We ran DFT (PBE) on LaNO4 in I41/amd (remark: doubtful) and found that its average electron effective mass is 0.92 mₑ.
When a neutral Ru-on-P antisite in skutterudite EuRu$_4$P$_{12}$ (34-atom supercell, referenced to the pure elements) is calculated with DFT-LDA, the defect formation energy is 3.31 eV.
When intermetallic MgCd$_{2}$Pr in Fm$\bar{3}$m is calculated with MACE-MPA-0 (machine-learned potential), the Hill-averaged Poisson ratio is 0.286, the longitudinal wave speed c$_{L}$ in a polycrystal is 3.455 km/s, the aggregate shear-wave velocity V$_{S}$ is 1.893 km/s and the Debye temperature from elastic wave velocities is 214.8 K.
We ran DFT (PBE) on a 2D sheet of titanium tribromide and found that its WF is 4.97 eV.
We ran optB88-vdW on BeGeAs2 in Cm and found that its N(E) within ~0.4 eV of E$_{F}$ is 0.078 states/eV per atom.
When a neutral interstitial lithium atom in silicon carbide in I$\bar{4}$m2 (32-atom supercell at +1% equibiaxial strain parallel to (001), Si-rich growth conditions) is calculated with r²SCAN+D4 (remark: doubtful: it includes the strain energy of another functional's geometry), the defect formation energy is 1.92 eV.
We ran DFT (r2SCAN) on a (100) slab of Ga$_{3}$PAsSb in Imm2 (10.1 Å slab) and found that its ionization potential (IP) is 4.84 eV.
We ran HSE06@PBE on a (010) slab of MgZn$_{2}$O$_{3}$ (magnesium zinc oxide) in Imm2 (14.5 Å slab) and found that its CBM depth below vacuum is 4.31 eV.
We ran r²SCAN+rVV10 on the (11-20) surface of In3Al2As5 in R3m (4.2 Å film) (remark: doubtful: it includes the strain energy of another functional's geometry) and found that its γ$_{surf}$ is 0.62 J/m^2.
We ran r²SCAN+D3(BJ) on In3P2As in Cm (remark: doubtful: it includes the strain energy of another functional's geometry) and found that its ΔE$_{f}$ is -0.35 eV/atom.
We ran DFT (PBEsol) on a (100) slab of NaScZn$_{4}$N$_{4}$ (sodium scandium zinc nitride) in P2/m (11.5 Å slab) and found that its calculated band gap E$_{g}$ is 0.80 eV.
We ran DFT-LDA on SnMg$_{2}$PCl$_{3}$ in P4/mmm and found that its N(E) within ~0.4 eV of E$_{F}$ is 0.131 states/eV per atom.
We ran DFT (PBE) on a (001) slab of karrooite (magnesium dititanate) (5.1 Å slab) and found that its average nearest-neighbor distance is 1.825 angstrom, its extent of the slab's atomic coordinates along the surface normal is 4.139 angstrom and its minimum atomic pair distance r$_{min}$ is 1.689 angstrom.
When a (11$\bar{2}$0) slab of ZnHgSeTe in P3m1 (6.5 Å slab) is calculated with SCAN, the CBM depth below vacuum is 4.18 eV.
When GeSi2 in P-3m1 is calculated with HSEsol, the calculated width of the largest electronic gap close to E$_{F}$ is 0.940 eV and the calculated gap between the highest occupied and lowest unoccupied levels is 0.940 eV.
When the (100) surface of Ni2GeSi in Pmn21 (10.2 Å film) is calculated with AM05, the WF is 4.45 eV.